Calculated properties

- NaB2CN (Pmma): r²SCAN volume 10.5 Å³/atom